First-principles data

## wurtzite ZnO (P63mc), N on O's site next to a vacancy of O, charge +1, atom: Zn with 1 N at 1.86 Å and 2 O at 1.93 Å, 1.9 Å from the defect
DFT (r2SCAN) results
QTAIM atomic charge of Zn in the ground state: 1.08 e
Zn Bader charge variation ΔQ with respect to the perfect lattice: -0.19 e

## bare amorphous InGaZnO4, surface Zn atom (bonded to 3 O, and to Cl of the adsorbate; 1.7 Å below the adsorbate-free surface's top heavy atom) beside intact adsorbed ZrCl4, coverage 0.86 per nm²
r2SCAN on r2SCAN+rVV10 geometries results
remark: one small patch, and a learned potential made the glass
Q_Bader of Zn (ground state): 1.25 e
atoms-in-molecules (AIM) charge on Zn with the core vacancy present and its charge counted: 1.83 e